Simulation summary

nitrogen incorporated in place of oxygen in an amorphous oxide of In, Ga and Zn in the atomic ratio 1:1:2, O site originally coordinated by three Zn (1.93, 2.01, 2.11 Å) and one In (2.08 Å), EF at the CBM, relative to ½N2 and ½O2 | r²SCAN (remark: a learned potential made the glass; not checked against measurements, and a related check on crystals missed; a single hole may be bound too weakly; one site in one model) | formation energy (charge 0): 4.56 eV